DFT results

When orthorhombic Li3Ca4RhN4 in Cmmm is calculated with phonons alone in PBEsol, at 300 K, the electron mean free path at 300 K is 24.6 nm. When CaMg3Hg4 in Im-3m is calculated with phonons alone in PBEsol, at 300 K, the electron mean free path at 300 K is 7.1 nm. When tetragonal ZrSiAs in P4/nmm is calculated with phonons alone in PBEsol, at 300 K, the electron mean free path at 300 K is 9.5 nm. When YAu4Si2 in Cmmm is calculated with phonons alone in PBEsol, at 300 K, the electron mean free path at 300 K is 8.6 nm. When Rh3Sb in Pm-3m is calculated with phonons alone in PBEsol, at 300 K, the electron mean free path at 300 K is 9.1 nm. When tetragonal ordered K0.5Li0.5Bi in P4/mmm is calculated with phonons alone in PBEsol, at 300 K, the electron mean free path at 300 K is 5.2 nm. When hexagonal ThAl3 in P63/mmc is calculated with phonons alone in PBEsol, at 300 K, the electron mean free path at 300 K is 8.9 nm. When tetragonal Pd5SnSi in P4/mmm is calculated with phonons alone in PBEsol, at 300 K, the electron mean free path at 300 K is 26.9 nm. We ran phonons alone in PBEsol, at 300 K on tetragonal NbSiAs in P4/nmm and found that its electron mean free path at 300 K is 13.9 nm. We ran phonons alone in PBEsol, at 300 K on trigonal LiY2Ga3 in P3m1 and found that its electron mean free path at 300 K is 9.1 nm. When orthorhombic LiIn2 in Cmcm is calculated with phonons alone in PBEsol, at 300 K, the electron mean free path at 300 K is 8.1 nm. When NaHf3P4 in R-3m is calculated with phonons alone in PBEsol, at 300 K, the electron mean free path at 300 K is 4.7 nm. When hexagonal Zr2PbC in P63/mmc is calculated with phonons alone in PBEsol, at 300 K, the electron mean free path at 300 K is 8.4 nm. When monoclinic ScPd5H4 in C2 is calculated with phonons alone in PBEsol, at 300 K, the electron mean free path at 300 K is 10.6 nm. We ran phonons alone in PBEsol, at 300 K on tetragonal ThGeSe in I4/mmm and found that its electron mean free path at 300 K is 15.3 nm. When tetragonal Hf2ReIr in P4/mmm is calculated with phonons alone in PBEsol, at 300 K, the electron mean free path at 300 K is 26.9 nm.